With r2SCAN meta-GGA, we obtain for tetragonal yttrium oxide fluoride (#129) a principal EFG component V_zz at the F site of -0.49 ×10²¹ V/m² and a η_Q(F) of 0.00.